Simulation summary

In3S2 (C2/m) was studied in DFT (r2SCAN), where its crystal density equals 4.77 g/cm^3 and its cohesive energy per atom equals 3.14 eV atom⁻¹. gamma-nickel(II) orthosilicate was studied in DFT (r2SCAN), where its incompressibility equals 226 GPa. In experiments on Ni2SiO4 (Fd-3m), the bulk modulus is 214 GPa (spinel, powder, static compression XRD). Mg2SbN (Cmcm) was studied in DFT (r2SCAN), where its total magnetic moment per atom equals 0.00 μ_B/atom. yttrium molybdate(11-1) surface (C2/c) was studied in DFT (r2SCAN), where its E_surf equals 0.63 J/m^2. Sc4GaGe3O4 (P-42m) was studied in DFT (r2SCAN), where its crystal density equals 4.69 g/cm^3, its energy above the lowest-energy combination of other phases equals 97 meV/atom, its cohesive energy per atom equals 5.75 eV atom⁻¹ and its density of states at the Fermi level equals 0.19 per eV per atom. LiZnGaAs2 (P-4m2) was studied in DFT (r2SCAN), where its average volume per atom equals 19.4 Å3/atom. Within r2SCAN+U, In3VO4 (P63) is found to have a G of 11 GPa and a Young's modulus of 25 GPa. ordered Sn0.75Ge0.25 (Pmn21) was studied in DFT-PBEsol, where its G equals 26 GPa and its Young's modulus equals 65 GPa. Within r2SCAN+rVV10, the (001) surface of AcI2 (I4/mmm) is found to have an E_vac − EF of 3.57 eV. Within anisotropic Eliashberg theory in PBEsol, Pb3Sn (P63/m) (remark: relaxed again into space group P6_3/mmc) is found to have a critical temperature within the anisotropic Migdal–Eliashberg formalism of 5.7 K. Within DFT (r2SCAN), ordered Sr0.25Ca0.75O(100) surface (Pm-3m) is found to have an E_surf of 0.68 J/m^2. Within DFT (r2SCAN), FeNiB2 (P21/m) is found to have an E_form of -0.24 eV atom⁻¹.